We ran DFT-HSE06 on cubic ZrAuAl in F-43m and found that its calculated electronic band gap is 0.86 eV. When Mg2GaPN4 in Pc is calculated with r2SCAN+rVV10, the calculated electronic band gap is 3.99 eV. We ran DFT-HSE06 on orthorhombic Mn2SiTe4 in Pccm and found that its calculated electronic band gap is 1.38 eV. Experiment gives AlN (adamantine, P63mc) a band gap of 6.2 eV (300 K). When hexagonal aluminium nitride in P63/mmc is calculated with DFT-r2SCAN, the calculated electronic band gap is 5.68 eV. When triclinic Cu3VO5 in P-1 is calculated with r2SCAN+U, the calculated electronic band gap is 0.00 eV. When Ta2VO7 in C2/c is calculated with r2SCAN+U+rVV10, the calculated electronic band gap is 0.88 eV. We ran DFT-HSE06 on monoclinic TlSnF3 in Cc and found that its calculated electronic band gap is 3.81 eV. When monoclinic Nd2TiVO6 in C2/c is calculated with DFT-HSE06 (remark: 4f levels left out), the calculated electronic band gap is 1.52 eV. We ran r2SCAN+rVV10 on Co2Al2S5 in R3m and found that its calculated electronic band gap is 0.00 eV. When orthorhombic Zn2SeS in Pna21 is calculated with DFT-HSE06, the calculated electronic band gap is 2.98 eV. When monoclinic Nb2SiO5 in C2/m is calculated with DFT-r2SCAN, the calculated electronic band gap is 0.97 eV. We ran G0W0 with spin-orbit coupling on Li2SnTe3 in Cmc21 and found that its calculated electronic band gap is 1.85 eV. We ran DFT-r2SCAN on trigonal W2MoN5 in P3 and found that its calculated electronic band gap is 0.00 eV. When monoclinic GaTe2O4F3 in C2/c is calculated with G0W0 with spin-orbit coupling, the calculated electronic band gap is 6.28 eV. When monoclinic calcium monoaluminate in P21/m is calculated with DFT-r2SCAN, the calculated electronic band gap is 5.70 eV. We ran r2SCAN+U on orthorhombic Ga2GeO5 in Pnnm and found that its calculated electronic band gap is 3.29 eV.